InGa₃Se₃S [P3m1, No. 156] was studied in PET-OMAD-S+D3(BJ) (machine-learned potential), where its stiffness matrix element C44 equals 13.74 GPa and its VRH Poisson's ratio equals 0.264.

Zn5S4Se [R3m] (+2% uniaxial strain along [0001]) was studied in DFT (PBEsol), where its E(ε) − E(0) equals 2.772 meV per atom and its tension-positive uniaxial stress equals 2.377 GPa.

CdZrN₂ [R3̄m, No. 166] was studied in MACE-MPA-0 (machine-learned potential), where its volume per atom equals 13.3 Å³/atom.

Within DFT (PBEsol), a sheet of WSeTe (+0.5% uniaxial strain along the shortest lattice vector) is found to have an E(ε) − E(0) of 0.278 meV per atom and an in-plane uniaxial stress (+ tensile, − compressive) of 0.539 N/m.

Within DFT-LDA, MoCoAl10 [R-3] (+0.8% biaxial strain in the (0001) plane) is found to have a density of states N(E) averaged over approximately EF ± 0.4 eV of 0.478 states/eV per atom, an E(ε) − E(0) of 1.043 meV per atom and an average in-plane stress (tensile positive) of 1.489 GPa.

Within r2SCAN meta-GGA, InGaSb₂ [P3m1, No. 156] (remark: doubtful: it includes the strain energy of another functional's geometry) is found to have a formation energy of -0.20 eV/atom.

Lu₂ScAlO₆ [R3, No. 146] was studied in MACE-MPA-0 (machine-learned potential), where its shear sound speed (polycrystalline) equals 3.352 km s⁻¹ and its Debye temperature ΘD from the average sound velocity equals 488.2 K.

HfSnGe4Si2O16 [C2/m] (+3% shear strain between [001] and [010]) was studied in DFT (PBEsol), where its reciprocal of the direction-averaged inverse hole effective mass equals 1.495 m₀, its E(ε) − E(0) equals 3.441 meV per atom and its shearing stress equals 3.769 GPa.

Within DFT-LDA, α-elemental tin [Fd3̄m, No. 227] is found to have a VRH Poisson's ratio of 0.279, a theoretical Vickers hardness (Hv, empirical model) of 3.554 GPa, an aggregate compressional wave velocity VP of 3.637 km s⁻¹, a shear sound speed (polycrystalline) of 2.013 km s⁻¹ and a Debye temperature ΘD from the average sound velocity of 206.2 K. In the lab, it shows a Debye temperature of 210 K (gray, calorimetric, low-temperature limit). In the lab, Sn (I41/amd) shows a Poisson's ratio of 0.34 (polycrystal, rolled), a Vickers hardness of 7 kgf/mm² (microhardness) and a transverse speed of sound of 1594 m/s (293 K). In the lab, Sn (phase not stated) shows a longitudinal speed of sound of 3.32 km/s (bulk (plate) velocity).

YMn3V3Ge6 [P6mm] was studied in PET-OMat-S (machine-learned potential), where its arithmetic mean of the Voigt and Reuss shear moduli equals 97.75 GPa, its Hill-averaged Young's modulus equals 236.5 GPa, its stiffness matrix element C11 equals 253.2 GPa, its stiffness matrix element C12 equals 61.47 GPa, its stiffness matrix element C13 equals 70.12 GPa and its stiffness matrix element C33 equals 320.8 GPa.

Mn₂Co₃Ni₃ [P4̄m2, No. 115] was studied in MEAM (force field), where its stiffness matrix element C44 equals 87.48 GPa, its VRH Poisson's ratio equals 0.325, its aggregate compressional wave velocity VP equals 5.716 km s⁻¹, its shear sound speed (polycrystalline) equals 2.909 km s⁻¹ and its Debye temperature ΘD from the average sound velocity equals 433.0 K.

Within DFT (PBEsol), LuGaO₃ [P6₃/mmc, No. 194] is found to have a computed band gap of 2.09 eV.

Mn2NiO3 [P-3m1] (-0.8% uniaxial strain along [0001]) was studied in DFT (PBEsol) (remark: doubtful), where its density of states N(E) averaged over approximately EF ± 0.2 eV equals 0.237 states/eV per atom, its electron spin polarization in an energy window around EF equals 48.96 %, its largest on-site spin moment equals 4.187 Bohr magnetons, its E(ε) − E(0) equals -79.44 meV per atom and its tension-positive uniaxial stress equals -4.611 GPa.

cubic SrTiO3 [Pm-3m] (+2.4% uniaxial strain along [111]) was studied in DFT (PBEsol), where its a-axis lattice constant equals 3.913 Å, its volumetric mass density equals 5.090 g/cm3, its average nearest-neighbor distance equals 2.113 Å, its minimum first-shell distance around Ti equals 1.956 Å, its longest Ti–X distance (X = first-shell neighbor) equals 1.956 Å and its mean strain normal to the load axis equals -0.567 %. Experimentally, unstrained SrTiO3 (Pm-3m) has a = 3.906 Å (single crystal, pure crystal) and a density of 5.13 g/cm³ (synthetic).

Within MACE-MPA-0 (machine-learned potential), InGa2AlO6 [R3] (remark: without LO-TO splitting) is found to have a highest Γ-point phonon frequency of 644 1/cm.

magnesium hafnate [Pnma, No. 62] was studied in DFT (PBEsol), where its average electron effective mass equals 0.41 m₀.